Simulation summary

We ran r2SCAN on interstitial C at the Al3Sc(111)/N-terminated TiN(111) coincidence interface (area per solute 0.87 nm², supercell with 1:4 surface cells, rotation angle 0°, in-plane strains in TiN of -3.4% and -3.4%) (remark: this method missed its lab check; an idealized interface, with no sites tried inside the TiN; the conductor would break within itself first) and found that its Rice-Wang change in the work of separation per solute atom (negative if embrittling) (solute on the Al3Sc fracture surface) is -0.55 eV and its change in the work of separation per area (solute on the Al3Sc fracture surface) is -0.10 J/m². We ran r2SCAN on the O interstitial at the Si-terminated NiSi2(111)–N-terminated TiN(111) coincidence interphase boundary (area per solute 0.88 nm², supercell with 7:12 surface cells, rotation angle 10.9°, in-plane strains in TiN of -2.8% and -2.8%) (remark: this method missed its lab check; an idealized interface, with no sites tried inside the TiN; the fracture surfaces are metastable; the conductor would break within itself first) and found that its Rice-Wang change in the work of separation per solute atom (negative if embrittling) (solute on the TiN fracture surface) is 2.33 eV and its change in the work of separation per area (solute on the TiN fracture surface) is 0.42 J/m².